First-principles data

| formula | space group | system | functional | M$_{tot}$(with vacancy) − M$_{tot}$(pristine) [μ_B] |
|---|---|---|---|---|
| BaO$_9$Ti$_4$ | Pmmn | neutral oxygen-site vacancy (VO) | r2SCAN | 0.00 |
| As$_4$Ca$_3$Pd$_4$ | Immm | neutral calcium-site vacancy (VCa) | r2SCAN | 0.00 |
| Ag$_2$CdGeSe$_4$ | I$\bar{4}$ | neutral silver-site vacancy (VAg) | r2SCAN+rVV10 | 0.00 |
| BaIrZn3 | Imma | neutral Zn vacancy | r2SCAN | 0.00 |
| AgGaMg$_2$S$_4$ | I$\bar{4}$2m | neutral silver-site vacancy (VAg) | r2SCAN+rVV10 | 0.00 |
| As$_2$Mg$_3$O$_8$ | Cmce | neutral oxygen-site vacancy (VO) | r2SCAN+U | 0.00 |
| BaLa2Se4 | I-42d | neutral La vacancy | r2SCAN+rVV10 | 1 |
| kesterite Cu2ZnSnSe4 | I-4 | neutral Se vacancy | r2SCAN | 0.00 |